## Sb on Ta's site in amorphous Ta4N, mean over sites
DFT (r2SCAN) results
remark: not checked against measurements; a learned potential made the glass; some hops differ from the host atom's; only 2 sites gave a value; sites were chosen for an easy hop of the host's atom
E_bind to an adjacent Ta vacancy (> 0 for attraction): 0.28 eV

## α-cristobalite SiO2(101) with 4.9 single silanols per nm², band of the O-H stretch of weakly hydrogen-bonded OH bonded to Si (the lower in wavenumber of 2 such; one mode per cell) at the reacting site before the step O-HfI3* + NH3 → O-HfI2(NH2)* + HI (earlier: HfI4 binds at O-H and loses I as HI), 1.6 nm² cell
rev-vdW-DF2 results
remark: not checked against measurements
surface-normal component of the infrared intensity per cell: 130 km/mol

## Ti (P63/mmc), Be on Ti's site at the top of the slip by 1/3[-12-10] on (10-10)
DFT (r2SCAN) results
remark: not checked against measurements; this method probably overstates the magnetism
segregation energy at the site closest to the fault plane (negative = bound): 0.289 eV
E_seg at the most stable site near the fault, negative for binding: -0.251 eV

## a-GeSe2, reaction Ge-Se + HF → Ge-F + H-Se of one molecule with one Ge-Se bond, mean over 3 typical bonds
r²SCAN+rVV10 results
remark: barely checked against measurements; a learned potential made the glass; probably about 0.2 eV too low, to judge by coupled cluster on molecules; a higher saddle may lie on the way; at some sites it includes a lasting rearrangement of the glass
transition-state energy relative to the gas-phase molecule and pristine glass: 0.94 eV

## amorphous In-Ga mixed oxide with a molar In-to-Ga ratio of 1:5, 12 In atoms, defect-free, quenched sample 3
r²SCAN with semicore states results
remark: such values missed their lab check, which had only other elements; a learned potential made the glass
absolute indium-115 quadrupolar coupling C_Q averaged over all indium atoms: 226 MHz
site-averaged magnitude of the ¹¹⁵In NMR quadrupolar coupling C_Q (5 sites with 5 O in the first coordination shell): 234 MHz
site-averaged magnitude of the ¹¹⁵In NMR quadrupolar coupling C_Q (7 sites with 6 O in the first coordination shell): 221 MHz

## clean Si(001)-(2×1), reaction SiH2Cl2(g) → SiHCl2* + H* (dissociative adsorption; SiHCl2 goes to the Sb atom and H to the Si atom) at the two atoms of one dimer (bare Si and bare Sb), 2.36 nm² cell
rev-vdW-DF2//r²SCAN+rVV10 results
remark: r2SCAN+rVV10 missed its lab check on barriers; a bare dimer is flat rather than buckled in some state; a lower path may exist; the saddle covers only part of the step
ΔE‡ (from the adsorbed state): 0.33 eV
transition-state energy relative to the separated reactants: -0.15 eV

## C at the Σ13(510)[001] symmetric tilt GB in bcc W, 1.3 solute atoms per nm²
DFT-PBEsol results
remark: the same calculation in r2SCAN missed its lab check
segregation energy at the most favorable segregation site, referenced to the lowest-energy bulk W site (negative means segregation is favorable): -3.06 eV

## SiH4 adsorbed on a silicon-terminated NbSi2(10-12) slab precovered with 5.2 iodine atoms per nm², 1.53 nm² cell
r²SCAN+rVV10//rev-vdW-DF2 results
remark: a rough estimate, and no saddle
energy barrier for the molecule to penetrate the adlayer, relative to the gas phase: 0.23 eV

## elemental silicon (Si) (Fd-3m), interstitial Mo at a vacancy Frank partial dislocation, Burgers vector 1/3⟨111⟩, line along ⟨110⟩, fault plane (111), core structure: 5/7 ring, with every atom fourfold, one defect per 15.4 Å of line
DFT (r2SCAN) results
remark: this method missed its lab check
Eb to the dislocation (q = 0, Eb > 0 attractive): 1.13 eV
Eb to the dislocation (q = +1, Eb > 0 attractive): 1.22 eV

## protonolysis reaction ScBr3 + (CH3)2NNH2 → Sc(CH3N(CH3)NH)Br2 + HBr in the gas phase
ωB97X-D3(BJ) results
length of the reacting Sc–Br bond in the first reactant: 2.41 Å
Sc–Br Mayer bond order in the first reactant (reacting bond): 1.12
Hirshfeld charge of Sc in the first reactant: 0.59 e
second reactant's reacting H–N bond length: 1.01 Å
MBO of the reacting H–N bond in reactant 2: 0.99

## α-gallium mononitride, scandium replacing gallium paired with beryllium in an interstitial position, charge +2, atom: Sc with 4 N at 2.05 to 2.16 Å, part of the defect
PBEsol ΔSCF on r²SCAN geometries results
remark: such values missed their lab check, which had only other elements
ΔEB(Sc 2p) relative to Sc_Ga (q = 0): 1.07 eV

## amorphous In-Ga mixed oxide with a molar In-to-Ga ratio of 1:2, In atom (bonded to 6 O at 2.06 to 2.36 Å), defect-free, quenched sample 3
r²SCAN with semicore states results
remark: such values missed their lab check, which had only other elements; a learned potential made the glass
indium-115 quadrupolar coupling C_Q: -299 MHz

## the reaction Ru(CH3)Cp(CO)2* + H* → Ru(CH3)(CO)2* + CpH* on Ru(0001) precovered with 10.1 H per nm², 1.59 nm² cell
harmonic transition-state theory on optB88-vdW//rev-vdW-DF2 results
remark: the same calculation in rev-vdW-DF2 missed its lab check on clean surfaces' barriers; the layer rearranges into a higher form than its reference, and a lower one may exist; the search may have missed a lower arrangement of the layer; the path may rise further; only an estimate, as no saddle converged; may be too fast, as any rise to the separated fragments isn't counted
base-10 logarithm of the per-site forward rate constant in s⁻¹ at 200 °C and unit coverages: -13.0
base-10 logarithm of the per-site forward rate constant in s⁻¹ at 300 °C and unit coverages: -8.2
base-10 logarithm of the per-site forward rate constant in s⁻¹ at 400 °C and unit coverages: -4.7

## shorted thin-film capacitor of wurtzite-structured Al0.67Sc0.33N(0001) with Ti-terminated TiN(111) as top and bottom electrodes, 8 cation planes thick, ordered alloy with zigzag chains of the rarer cation, rock-salt TiN strained to fit the film, abrupt single-domain model, polarized from bottom to top, with one added H atom in the top electrode, one per 55 Å², neutral cell, planes counted from the interface that the polarization points away from
r²SCAN+rVV10 results
remark: not checked against measurements; the electrode is strained by up to 5.6%
mean QTAIM charge of the cations in cation plane 7: 2.22 e
mean QTAIM charge of the cations in cation plane 8: 1.74 e

## amorphous In-Ga-Zn oxide (In:Ga:Zn = 1:3:2), Ga atom (bonded to 4 O; 2.36 Å from the defect) at an O vacancy (charge +2; the missing O was bonded to 3 Ga; nearest metals Ga at 1.9 Å, Ga at 2.1 Å, Ga at 2.4 Å, Ga at 3.3 Å and Ga at 3.3 Å)
HSE06 on r²SCAN geometries results
remark: such values missed their lab check; a learned potential made the glass; includes a lasting rearrangement of the glass
⁷¹Ga quadrupole coupling constant (C_Q): 18.7 MHz

## Ru on Si sites of the (131) twin boundary in the C54 polymorph of TiSi2, 1.37 solute atoms per nm², with a the shortest axis and c the longest
DFT (r2SCAN) results
remark: not checked against measurements
segregation energy relative to the equivalent site in bulk TiSi2 (negative if bound), most stable site: -1.44 eV

## bare Rh(111), ordered monolayer of the phosphonic acid C8H19O3P (R-PO(OH)2 → RPO3H* + ½ H2, R = octyl), 4.6 molecules per nm², 2 per cell
optB88-vdW on rev-vdW-DF2 geometries results
remark: not checked against measurements; noisy by about 0.05 eV
substrate work function before coating: 5.47 eV

## cubic lanthanum sesquioxide (Ia-3), gold in an interstitial position
DFT (r2SCAN) results
distance between Au and its nearest neighbor O in the +3 charge state: 2.06 Å
distance between Au and its nearest neighbor O in the +1 charge state: 2.00 Å

## amorphous In-Zn mixed oxide with a molar In-to-Zn ratio of 1:1, O atom (neighbours In at 2.07 Å (which has 5 O), In at 2.21 Å (6 O), In at 2.26 Å (6 O), In at 2.51 Å (5 O); 2.67 Å from the defect) at an O vacancy (charge 0; the missing O was bonded to 4 In; nearest metals In at 1.4 Å, In at 2.0 Å, In at 2.4 Å, In at 2.5 Å and Zn at 3.3 Å)
r²SCAN ΔSCF results
remark: not checked against measurements; a learned potential made the glass
O 1s BE shift vs. mean O BE of the defect-free film: -0.24 eV

## C diffusion along the coincident-site Mo(110)/TiN(111) heterointerface (Ti-terminated TiN), matched at 14:13 surface cells, rotated by 0.8°, TiN strained by 0.2% and -2.7%
RPBE results
remark: the same calculation in r2SCAN missed its lab check; an idealized interface
activation enthalpy of diffusion in the [-111] direction, including any defect formation enthalpy: 2.25 eV
activation enthalpy of diffusion in the [1-12] direction, including any defect formation enthalpy: 2.25 eV
activation energy difference relative to bulk diffusion, along the easiest direction: 1.00 eV
ΔQ + E_seg for the direction of lowest activation energy, with ΔQ = Qgb − Q_bulk: -1.06 eV

## amorphous In-Ga-Zn oxide (In:Ga:Zn = 3:1:1), Zn atom (bonded to 5 O; 2.06 Å from the defect) at an O vacancy with one H 4.0 Å away (charge -1; as H on metal; the missing O was bonded to 2 In and 2 Zn; the metals nearest to the vacant site are Ga at 1.6 Å, In at 1.6 Å, Zn at 2.1 Å, Ga at 3.2 Å and Zn at 3.4 Å)
LAK on r²SCAN geometries results
remark: such values missed their lab check; a learned potential made the glass; it may ionize in a larger cell; metals trap two of the electrons, and in HSE06 such forms are almost never as stable as charge +1
C_Q(⁶⁷Zn): -36.0 MHz

## amorphous In-Zn oxide (In:Zn = 5:1), In atom (bonded to 5 O; to 6 O without the defect; 2.49 Å from the defect) at an O vacancy (charge 0; the missing O was bonded to 4 In; nearest metals In at 1.9 Å, In at 2.3 Å, In at 2.5 Å, In at 2.7 Å and Zn at 3.1 Å)
DFT (r2SCAN) results
remark: such values missed their lab check, which had only other elements; a learned potential made the glass; it may ionize in a larger cell
indium-115 quadrupolar coupling C_Q: 326 MHz
electric field gradient asymmetry parameter: 0.44

## aqueous conversion of [Pt(OH)4(H2O)2] and C2H2O4 into [Pt(C2O4)(OH)2(H2O)2] with elimination of 2 H2O, ligand, in any protonation state: oxalate
ωB97M-V/C-PCM//B3LYP-D4 with no outer waters results
remark: not checked against measurements, and ωB97M-V/SMD's mean absolute error on binding constants is 9.3 log units
logarithmic equilibrium constant log K at 25 °C: 12.6

## [Ga(C5H10NO2S)(H2O)4]²⁺(aq), octahedral, singlet, ligand bound by 1 amine N and 1 carboxyl O; ligand, in any protonation state: L-methioninate
ωB97M-V/SMD//B3LYP-D4 with no outer waters results
Ga partial atomic charge (IAO): 1.36 e
intrinsic atomic orbital charge on the L-methioninate ligand: -0.24 e
mean IAO fragment charge per aquo ligand: 0.22 e
most positive IAO partial charge among the hydrogen atoms: 0.455 e

## hydroxylated wurtzite ZnO(0001) (5.6 bridging OH/nm²), O atom (in C2H7O3Sn; bonded to H and Sn) of the adsorbed product of the step O-Sn(OMe)3* + H2O → O-Sn(OH)(OMe)2* + MeOH (earlier: Sn(OMe)4 monomer binds at O-H and loses OMe as MeOH), coverage 0.92 per nm²
r²SCAN ΔSCF on r²SCAN+rVV10 geometries results
remark: not checked against measurements; the slab has an unscreened polarization field; the product may have lower forms
EB(O 1s) − EB(O 1s of O bonded to 2 H in gas-phase H2O): -4.96 eV
O 1s initial-state shift vs. O bound to 2 H in H2O(g): -1.87 eV
final-state effect on the O 1s core-electron binding energy shift from O bonded to 2 H in gaseous H2O: -3.09 eV

## monoclinic ZrO2 (P21/c), Si on Zr's site next to Y on Zr's site, charge 0, spin 1/2, about C1 symmetry, nucleus: Zr with 7 O at 2.03 to 2.28 Å, 4.24 Å from the atom with the most spin
hybrid DFT (HSE06) results
remark: a lower, rearranged state exists; the isotropic part lacks core polarization
⁹¹Zr anisotropic hyperfine coupling constant b (A∥ = a + 2b): -5.84 MHz

## InAlP2 (P-4m2) with Be on 12.5% of the In sites (1.4×10²¹ cm⁻³), ordered alloy, periodic array of neutral dopants, at the undoped r2SCAN lattice, no spin-orbit coupling
DFT (r2SCAN) results
remark: the same calculation in HSE06 missed its lab check
rigid-band c-axis hole optical mass of the dopant-free host at the same carrier concentration: 0.723 m_e
hole optical effective mass perpendicular to c from the rigid bands of the pristine host at equal carrier density: 0.680 m_e

## bismuth adatom on iron (100)
transition-state theory on RPBE results
remark: the same calculation in r2SCAN+rVV10 missed its lab check on barriers
rate constant k_hop(25 °C) per path, easiest direction: 9.0 s⁻¹
rate constant k_hop(100 °C) per path, easiest direction: 1800 s⁻¹
rate constant k_hop(250 °C) per path, easiest direction: 740000 s⁻¹
rate constant k_hop(400 °C) per path, easiest direction: 2.1e+07 s⁻¹

## β-Si3N4(0001) with NH2 and NH coverages of 6.0 and 6.0 nm⁻², gain peak (mostly the scissor of NH2 bonded to Si) in the infrared difference spectrum (after less before, reacting groups only, field normal to the surface, 20 cm-1 line width) of the step N-H* + RuCp2 → N-Ru(C5H5)* + CpH, 1.5 nm² cell
r²SCAN+rVV10 results
remark: such values missed their lab check in r2SCAN+rVV10; the product may have lower forms
wave number (harmonic): 1505 1/cm

## ZrO2:Be (3.12 cat%) in the monoclinic P21/c phase with compensating V_O on 1.56% of sites, clamped to the polar phase's (111) plane at +2% biaxial strain, in its own lowest orientation, one quasi-random Zr31BeO63 cell
HSE06 on r²SCAN+rVV10 geometries results
remark: not checked against measurements
highest occupied electronic level measured from that of the polar Pca2_1 film, with energies lined up at the anions: -0.12 eV
ΔEC relative to the polar Pca21 film (aligned at the anions): -0.31 eV

## GaAs (F-43m), Si on Ga's site at the As core of the Lomer edge dislocation, Burgers vector 1/2⟨110⟩, line along ⟨110⟩, glide plane (001), core structure: 5/7 ring, one defect per 16.0 Å of line
DFT (r2SCAN) results
remark: the crystal between the cell's cores is strongly sheared
shortest interatomic distance to Si at the core in charge state +1: 2.32 Å
Loewdin partial charge of the silicon atom at the dislocation core, for overall defect charge +1: 0.40 e
distance r from the core center, most stable site, charge state +1: 5.6 Å
percentage excess in Voronoi volume, in the pristine core, at its preferred site in charge state +1: -8.6 %

## titanium substituted for aluminum at the coincidence-site-lattice (CSL) interface of NiAl(110) and Ru(0001), one solute atom per 0.93 nm², matched at 8:15 surface cells, rotated by 30°, Ru strained by -0.2% and -2.2%
RPBE results
remark: the same calculation in r2SCAN missed its lab check; an idealized interface, with no sites tried inside the Ru; the conductor would break within itself first
solute-induced change in the work of separation per solute atom in the Rice-Wang model, solute on the NiAl side after fracture (negative = embrittling): 0.16 eV